Simulation summary

Compound  System  Theory  Remark  Result
zircon-type ZrSiO<sub>4</sub>  Ta<sub>Si</sub>, under the most favourable growth conditions for the dopant, Δμ_Ta = -0.46 eV and Δμ_Si = -1.02 eV relative to the elemental phases  r2SCAN with HSE06 band edges  not converged with the cell's size; the defect may not keep this charge in a larger cell; an unsure finite-size correction; not checked against measurements  defect formation energy at the valence band maximum (q = -4) 27.30 eV; defect formation energy at the valence band maximum (q = -5) 34.05 eV
cubic Dy<sub>2</sub>O<sub>3</sub>  Pd<sub>i</sub>, optimal growth conditions for doping, Pd at 0 eV on a chemical-potential scale where the pure element is 0  r2SCAN with HSE06 band edges  a lower state may be missing; the guest's 4f shell is frozen; not checked against measurements  defect formation energy at the valence band maximum (q = +2) -1.49 eV; defect formation energy at the valence band maximum (q = +1) 0.66 eV; defect formation energy at the valence band maximum (q = 0) 3.51 eV; defect formation energy at the valence band maximum (q = -1) 8.70 eV; defect formation energy at the valence band maximum (q = -2) 12.83 eV; midgap formation energy 3.38 eV